{"compound": "Pa2Rb3ScTe6", "space_group": "C2/m", "method": "r2SCAN+rVV10", "average net Bader charge per Rb atom [e]": 0.76, "average net Bader charge per Sc atom [e]": 1.65, "average net Bader charge per Pa atom [e]": 1.76, "average net Bader charge per Te atom [e]": -1.24}
{"compound": "Au4BaSn12", "space_group": "Im-3", "method": "r2SCAN meta-GGA", "average net Bader charge per Ba atom [e]": 1.28, "average net Bader charge per Au atom [e]": -1.02, "average net Bader charge per Sn atom [e]": 0.23}
{"compound": "La3MoO7", "space_group": "Cmcm", "method": "r2SCAN+U", "average net Bader charge per La atom [e]": 2.15, "average net Bader charge per Mo atom [e]": 2.67, "average net Bader charge per O atom [e]": -1.30}
{"compound": "AgMgZr2", "space_group": "P4mm", "method": "r2SCAN meta-GGA", "average net Bader charge per Mg atom [e]": 1.20, "average net Bader charge per Ag atom [e]": -1.51}